L12 PtNi$_3$ in Pm$\bar{3}$m, Li dopant on a Pt site (Li$_{\mathrm{Pt}}$), substitution level 1/8 by PBEsol -> density of states within about 0.4 eV of the Fermi level 1.463 states/eV per atom, spin polarisation near the Fermi level -50.62 %, net spin moment of the cell 17.77 μB, largest spin moment on one atom 0.680 μB
Mg$_3$Ag$_4$Al in R$\bar{3}$m, neutral Al on the Ag site (Al$_{\mathrm{Ag}}$) (next to 6 Ag, 1 Al and 7 Mg), supercell of 32 atoms by optPBE-vdW -> density of states within about 0.4 eV of the Fermi level 0.257 states/eV per atom
ε-Cu$_3$Sn in Pmmn by rMS-RPBEl -> density of states within about 0.4 eV of the Fermi level 0.264 states/eV per atom
SrIr$_5$Zn$_7$ in C2, neutral Ir monovacancy (V$_{\mathrm{Ir}}$) (next to 4 Ir and 6 Zn), supercell of 26 atoms by vdW-DF -> density of states within about 0.4 eV of the Fermi level 0.524 states/eV per atom